formula & symmetry & system & theory & remark & result \\
\hline
SiC & P6_3mc & substitutional Mg on the Si site at the Si-core 30° Shockley partial in the basal plane, 4H polytype, Burgers vector 1/3⟨1-100⟩, line along ⟨11-20⟩, glide plane (0001), core structure: glide set, with its core atoms paired along the line, one defect per 12.3 Å of line & r2SCAN meta-GGA & this method missed its lab check in Si & segregation energy from the bulk (charge state -2) to the dislocation core (charge state 0), Fermi level at mid-gap, sign chosen so that positive means attraction 1.30 eV; Eb to the dislocation (q = 0, Eb > 0 attractive) 2.60 eV; Eb to the dislocation (q = -1, Eb > 0 attractive) 1.08 eV; Eb to the dislocation (q = -2, Eb > 0 attractive) 0.76 eV \\
Ge & Fd-3m & substitutional N on the Ge site at the 90° Shockley partial dislocation, Burgers vector 1/6⟨112⟩, line along ⟨110⟩, glide plane (111), core structure: glide set, with the double-period reconstruction, one defect per 16.1 Å of line & HSE06 on r²SCAN geometries & the same calculation in r2SCAN missed its lab check in Si; an electronic state is unsure & Eb to the dislocation (Eb > 0 attractive), EF − E_VBM = 0.04 eV 1.08 eV; Eb to the dislocation (Eb > 0 attractive), EF − E_VBM = 0.61 eV 1.35 eV \\
gallium arsenide GaAs & F-43m & Ni substituting for Ga at the Ga core of an intrinsic (vacancy-type) Frank partial, Burgers vector b = 1/3⟨111⟩, dislocation line ∥ ⟨110⟩, stacking fault plane (111), most stable core found, defect spacing along the line 16.0 Å & r2SCAN meta-GGA & this method missed its lab check in Si & segregation energy from the bulk (charge state -1) to the dislocation core (charge state 0), Fermi level at mid-gap, sign chosen so that positive means attraction 0.62 eV; Eb to the dislocation (q = 0, Eb > 0 attractive) 0.81 eV; Eb to the dislocation (q = -1, Eb > 0 attractive) 0.75 eV \\
indium phosphide InP & F-43m & bismuth on the phosphorus sublattice at the P-core 90° Shockley partial dislocation, Burgers vector 1/6⟨112⟩, line along ⟨110⟩, glide plane (111), core structure: glide set, with the double-period reconstruction, one defect per 16.7 Å of line & HSE06 on r²SCAN geometries & the same calculation in r2SCAN missed its lab check in Si & Eb to the dislocation (Eb > 0 attractive), EF − E_VBM = 0.55 eV 0.53 eV; Eb to the dislocation (Eb > 0 attractive), EF − E_VBM = 1.35 eV 0.53 eV \\